r2SCAN+rVV10 predicts that ZnAl2S4(100) grown on BaNiO3(11-20) has a work of interfacial separation of 1.14 J m⁻², a shortest distance across the interface of 1.92 Å and an interfacial dipole shift of 2.01 eV.
r2SCAN predicts that ordered Mg0.5Zn0.5F2 [Pnc2] (remark: signs depend on the cell's orientation) has a Pockels coefficient r33 of 0.05 pm/V.
HSE06 predicts that YCr2O6 [P-31m] has a largest absolute integrated magnetization in any Cr atomic sphere of 1.71 Bohr magnetons.
r2SCAN predicts that a neutral tin vacancy in YAgSn [P63mc] (Sn-rich chemical potentials) (remark: ends as Ag on Sn's site beside a vacancy of Ag) has a Δμ_tot of 0.0 Bohr magnetons.
r2SCAN+rVV10 shifted to the HSE06 gap gives C18H16CoN6O2S2 [P-1] an E_onset (direct absorption, α = 10/μm) of 5.25 eV.
r2SCAN predicts that RbFeIO6 [P312] has a valence-band hole effective mass within the ab plane of 3.1 m_0.
r2SCAN gives RaCuO2 [Cmcm] a magnetic ordering temperature in the mean-field approximation of 438 K and a Curie–Weiss θ of -346 K.
r2SCAN+rVV10 predicts that RbCe2Se6 [Immm] has a magnetic polarization J of 0.044 T and a spin polarisation at the Fermi level of 100 %.